First-principles data

## film of crystalline CuMo on a-HfO2, interfacial oxygen 4.5 nm⁻²
r2SCAN results
remark: a learned potential made the glass
vacuum WF of the gate electrode with the dielectric removed: 5.059 eV
work of separation W_sep without relaxation: 2.386 J/m²

## film of crystalline TaAlN2 on a-HfO2
r2SCAN results
remark: a learned potential made the glass
vacuum WF of the gate electrode with the dielectric removed: 3.682 eV
work of separation W_sep without relaxation: 3.387 J/m²

## film of BiHf on a-ZrO2
r2SCAN results
remark: a learned potential made the glass
vacuum WF of the gate electrode with the dielectric removed: 3.723 eV
work of separation W_sep without relaxation: 1.830 J/m²

## film of crystalline Cu3Pt on a-HfO2, interfacial oxygen 2 nm⁻²
r2SCAN results
remark: a learned potential made the glass
vacuum WF of the gate electrode with the dielectric removed: 5.729 eV
work of separation W_sep without relaxation: 1.778 J/m²

## film of crystalline PtW on a-HfO2
r2SCAN results
remark: a learned potential made the glass
vacuum WF of the gate electrode with the dielectric removed: 5.010 eV
work of separation W_sep without relaxation: 2.838 J/m²

## film of NbSi3 on a-ZrO2
r2SCAN results
remark: a learned potential made the glass
vacuum WF of the gate electrode with the dielectric removed: 4.669 eV
work of separation W_sep without relaxation: 1.637 J/m²

## film of largely disordered Ba on a-ZrO2, interfacial oxygen 7 nm⁻²
r2SCAN results
remark: a learned potential made the glass
vacuum WF of the gate electrode with the dielectric removed: 2.624 eV

## film of CuFe on a-Al2O3
r2SCAN results
remark: a learned potential made the glass
vacuum WF of the gate electrode with the dielectric removed: 4.267 eV
work of separation W_sep without relaxation: 1.051 J/m²

## film of Zr3Mo on a-HfO2
r2SCAN results
remark: a learned potential made the glass
vacuum WF of the gate electrode with the dielectric removed: 3.432 eV
work of separation W_sep without relaxation: 3.654 J/m²

## film of crystalline MoAlN2 on a-HfO2, interfacial oxygen 7 nm⁻²
r2SCAN results
remark: a learned potential made the glass
vacuum WF of the gate electrode with the dielectric removed: 5.082 eV

## film of Zn3Sr on a-HfO2
r2SCAN results
remark: a learned potential made the glass
vacuum WF of the gate electrode with the dielectric removed: 2.490 eV
work of separation W_sep without relaxation: 1.767 J/m²

## film of crystalline ScZr on a-HfO2
r2SCAN results
remark: a learned potential made the glass
vacuum WF of the gate electrode with the dielectric removed: 3.669 eV
work of separation W_sep without relaxation: 3.987 J/m²